First-principles data

- SiO$_2$(101) surface in the α-cristobalite phase with a silanol number of 4.9 OH/nm² (single silanols), etch step (*O)3Si(CH3) + HCl(g) → (*O)3SiCl + CH4(g) (HCl replacing CH3), simulation box with 1.63 nm² in-plane area: RPBE//r2SCAN+rVV10 (remark: not checked against measurements) adsorption energy ΔE$_{ads}$ of the unreacted species (more negative = more strongly bound) -0.11 eV
- Ge(111):H (1 H per top Ge), etch step (*Ge)3GeH + N2O(g) → (*Ge)2GeH-O-*Ge + N2(g) (N2O inserting O into the Ge-Ge back bond), simulation box with 1.25 nm² in-plane area: rev-vdW-DF2//r2SCAN+rVV10 (remark: not checked against measurements) adsorption energy ΔE$_{ads}$ of the unreacted species (more negative = more strongly bound) -0.15 eV, reaction energy from separated reactants to separated products -1.91 eV, reaction energy before product desorption (relative to isolated reactants) -2.01 eV, desorption energy E$_{des}$ of the volatile product 0.10 eV